First-principles data

crystal; space group; method; remark; E_mix (ref. TaVGe and TaVSi, both P-62m) [meV per atom]
Ta3V3SiGe2; P-62m; MS2; doubtful: it includes the strain energy of another functional's geometry; -13.37